| formula | symmetry | method | modulus of rigidity [GPa] | Young's modulus [GPa] | Poisson's ratio (μ) | density [g/cm3] | bulk modulus −V(∂P/∂V) [GPa] | universal anisotropic index |
|---|---|---|---|---|---|---|---|---|
| BaSr2Pt9 | R-3m | r2SCAN | 61.3 | 161 | 0.32 | 14.6 | 145 | 0.24 |
| CoFeCrO4 | Imma | r²SCAN+U | 74.9 | 200 | 0.33 | 5.26 | 200 | 0.20 |